Computed values

| formula | symmetry | case | theory | result |
|---|---|---|---|---|
| Ba2 Sr1 Zn1 | P4/mmm | - | PET-MAD-S 1.6 (machine-learned potential) | lowest optical phonon at the zone centre (negative if imaginary) 47.99 cm⁻¹ |
| KAlTe2 | C2/c | - | DFT (r2SCAN) | lowest optical phonon at the zone centre (negative if imaginary) 16.62 cm⁻¹; mean electronic relative permittivity 4.627; long-wavelength refractive index (mean over directions) 2.151 |
| Ge1 Na2 Pb1 Se4 | Cm | - | hybrid DFT (HSE06) | lowest optical phonon at the zone centre (negative if imaginary) 42.59 cm⁻¹ |
| Br1 Cl3 Sb4 Se4 | P3m1 | [1$\bar{1}$00] axis strained uniaxially by -2.4% | r2SCAN+D3(BJ) | lowest optical phonon at the zone centre (negative if imaginary) 24.13 cm⁻¹ |
| B4 In1 N5 | Imm2 | - | DFT (r2SCAN) | lowest optical phonon at the zone centre (negative if imaginary) 161.4 cm⁻¹; mean lattice thermal conductivity at 300 K 57.19 W/(m K); mean lattice thermal conductivity at 300 K with a single isotope of each element 60.29 W/(m K) |
| Ba2 O6 Sr1 W1 | Fm$\bar{3}$m | - | HSEsol | lowest optical phonon at the zone centre (negative if imaginary) -146.9 cm⁻¹ |
| Hf2ZrPb3 | Cmmm | - | PET-OMat-S (machine-learned potential) | lowest optical phonon at the zone centre (negative if imaginary) 53.06 cm⁻¹ |
| wurtzite-derived Mg$_{2}$PN$_{3}$ | - | [001] axis strained uniaxially by -0.5% | DFT-PBEsol | lowest optical phonon at the zone centre (negative if imaginary) 231.8 cm⁻¹; mean electronic relative permittivity 4.296; long-wavelength refractive index (mean over directions) 2.073 |